{"compound": "germanium–cesium neutral-atom pair in isolation", "system": "vs. E_cm, classical scattering on the repulsive part of V(r), lowest state found", "method": "scalar-relativistic MP2", "remark": "not checked against measurements", "momentum-transfer cross section (at 100 eV) [Å²]": 5.13, "momentum-transfer cross section (at 300 eV) [Å²]": 3.12}
{"compound": "lone tin adatom on suspended monolayer 1H-WS₂ with one oxygen dopant replacing an S atom of the upper face", "system": "adsorbed state for incidence from below", "method": "r2SCAN+rVV10", "Bader charge of Sn [e]": 0.28, "Hirshfeld moment of Sn [μB]": 1.41, "net spin moment [μB]": 2, "shortest Sn-S distance [Å]": 2.55}
{"compound": "amorphous In-Ga-Zn oxide (In:Ga:Zn = 1:2:1)", "system": "O atom (bonded to 1 Ga and 2 Zn; 2.76 Å from the defect) at interstitial H (charge -1; as a hydroxyl; nearest metals Zn at 2.3 Å, Ga at 2.4 Å, Zn at 2.9 Å, In at 2.9 Å and Ga at 3.0 Å)", "method": "r2SCAN", "remark": "such values missed their lab check; a learned potential made the glass; metals trap two of the electrons, and in HSE06 such forms are almost never as stable as charge +1; includes a lasting rearrangement of the glass", "quadrupole coupling C_Q of ¹⁷O [MHz]": 4.37, "field-gradient asymmetry η": 0.88}
{"compound": "RuAl (ruthenium aluminide)", "space_group": "Pm3̄m", "system": "(100) surface plane, outer planes as cut: Ru/Al/Ru/Al at depths of 0.0/1.5/3.0/4.5 Å", "method": "rev-vdW-DF2", "remark": "not checked against measurements", "surface energy (at mid-range chemical potentials) [J/m²]": 4.0, "surface energy (Al-poor limit) [J/m²]": 3.8, "surface energy (Al-rich limit) [J/m²]": 4.2}
{"compound": "AlN (aluminum nitride)", "space_group": "P6₃mc", "system": "decohesion between adjacent (011̄2) planes, wurtzite structure, a corrugated cut whose sides interlock by 0.61 Å, with N outermost on both sides", "method": "r2SCAN", "remark": "not checked against measurements; this cut was chosen for its relaxed work, and a flat one may break fewer bonds", "peak traction (in rigid separation) [GPa]": 61.3, "opening at the peak traction [Å]": 0.66}
{"compound": "rutile TiO₂ with 2 Ti replaced by Y and 1 by Mo in a supercell of 8 formula units", "system": "lowest-energy config. found, stress = 0, s.g. Imm2, ideal-rutile axes a ≤ b", "method": "PBEsol", "remark": "the same calculation in r2SCAN+rVV10 missed its lab check; the cell is polar, so this may be a frozen ferroelectric's response; undoped rutile TiO2 comes out much too soft", "soft-mode frequency along a [cm-1]": 156, "soft-mode frequency along b [cm-1]": 156, "soft-mode frequency along c [cm-1]": 68, "soft-mode share of the ionic permittivity along a": 0.42, "soft-mode share of the ionic permittivity along b": 0.42, "soft-mode share of the ionic permittivity along c": 0.24}
{"compound": "perovskite SrTiO₃/BaTiO₃ (111) superlattice", "system": "stress-free R3m phase, 1/3 cation-plane repeat, referred to the pseudocubic cell with a ≤ b ≤ c", "method": "PBEsol", "remark": "not checked against measurements; omits the quantum motion that keeps real SrTiO3 non-polar", "mean polar displacement of Ti along a [Å]": 0.089, "mean polar displacement of Ti along b [Å]": 0.089, "mean polar displacement of Ti along c [Å]": 0.090}
{"compound": "zero-bias junction of w-AlN(0001) with V-terminated VN(111) on both sides", "system": "8 cation planes thick, rock-salt VN strained to fit the film, abrupt single-domain model, at the interface that the polarization points toward", "method": "r2SCAN+rVV10", "remark": "not checked against measurements; the electrode is strained by up to 5.6%; an electrode reconstructed", "distance from the film's outermost cations to the electrode's first plane [Å]": 2.54, "buckling of the electrode's first plane [Å]": 0.43, "Bader charge of the nearer half of the electrode [e/nm²]": -1.50, "mean Bader charge of the film's outermost N [e]": -2.41, "greatest height of the film's N beyond its outermost cations [Å]": -0.61}
{"compound": "wurtzite AlN doped with 41.7% Sc on the cation sites, with the dopants aligned in continuous columns along the c axis", "system": "Al₂₈Sc₂₀N₄₈ periodic cell, no epitaxial constraint, relaxed lattice, free of domain walls", "method": "r2SCAN", "elastic constant C11 [GPa]": 301, "elastic constant C12 [GPa]": 153, "elastic constant C13 [GPa]": 132, "elastic constant C33 [GPa]": 187, "elastic constant C44 [GPa]": 106}
{"compound": "GaP (gallium(III) phosphide)", "space_group": "F4̄3m", "system": "germanium on a phosphorus site at an antiphase domain boundary lying on (110), boundary with a lateral offset from the ideal structure, -1 charge state, energy at its bulk site set to zero", "method": "HSE06 on r2SCAN geometries (VASP)", "remark": "not checked against measurements; the reference site may not be converged", "site energy (1.0 Å from the fault's middle, beside 1 P and 3 Ga) [eV]": -0.410, "site energy (2.9 Å from the fault's middle, beside 4 Ga) [eV]": 0.090}
{"compound": "GaN in the P63mc structure containing 9.2×10²⁰ sulfur impurities per cubic centimeter on 2.08% of the nitrogen lattice positions", "system": "periodically doped with neutral impurities, r2SCAN cell parameters from before doping, excluding SOC", "method": "HSE06 on r2SCAN geometries", "remark": "this method missed its lab check", "optical effective mass along c (undoped host with as many electrons in rigid bands) [m_e]": 0.376, "optical effective mass perpendicular to c (undoped host with as many electrons in rigid bands) [m_e]": 0.423}
{"compound": "elementary step MoO₂Cl₂(ads) + H(ads) → MoO₂Cl(ads) + HCl(ads) on tetragonal MoSi₂(112) with Si termination", "method": "r2SCAN+rVV10//rev-vdW-DF2", "remark": "this method puts whole depositions too far uphill; the surface itself rearranges", "reaction energy (each species adsorbed separately) [eV]": 0.66}
{"compound": "GaAs (F-43m) with Cd on 3.7% of the Ga sites (8.1×10²⁰ cm⁻³)", "system": "periodic array of neutral dopants, at the undoped r2SCAN lattice, no spin-orbit coupling", "method": "LAK on r2SCAN geometries", "remark": "the same calculation in HSE06 missed its lab check", "calculated change in the band gap on doping (between the host-like band edges) [eV]": -0.118}
{"compound": "gas-phase dissociative ionization e⁻ + TeH(NMe2) → TeH⁺ + NMe2 + 2 e⁻", "method": "ωB97M-V//ωB97X-D3(BJ)", "remark": "not checked against measurements", "thermochemical threshold energy at 0 K [eV]": 10.68}
{"compound": "amorphous InGaZnO₄ generated with a cooling rate of 3 K/ps", "system": "O atom (bonded to 1 In, 1 Ga and 2 Zn; 3.16 Å from the defect) at interstitial H (charge -1; as a hydroxyl; nearest metals Ga at 2.6 Å, Ga at 2.6 Å, Zn at 3.1 Å, Zn at 3.1 Å and Zn at 3.2 Å)", "method": "HSE06 on r2SCAN geometries", "remark": "such values missed their lab check; a learned potential made the glass; metals trap two of the electrons, and in HSE06 such forms are almost never as stable as charge +1; includes a lasting rearrangement of the glass", "quadrupole coupling C_Q of ¹⁷O [MHz]": 2.06}
{"compound": "gaseous V(O)H3", "system": "name: trihydridooxovanadium", "method": "PBE0-D3(BJ)//ωB97X-D3(BJ)", "remark": "not checked against measurements; lacks the spin-orbit correction", "adiabatic ionization energy (the cation is rearranged) [eV]": 7.06}